DFT results

Task: estimate the PBE0-D3(BJ) on r2SCAN+rVV10 geometries result for one Ne atom in amorphous MgSiO3 (at one cell's bottleneck, in a ring of 1 Mg, 4 Si and 5 O atoms, centred 1.77 Å from the nearest atom of the undisturbed glass, closest contact Ne to O 2.28 Å) (remark: not checked against measurements; a learned potential made the glass).
Answer: barrier to permeation (highest point of the easiest path through the glass, relative to the free gas) 1.92 eV and barrier to diffusion (highest point of the easiest path through the glass, relative to the lowest site) 1.84 eV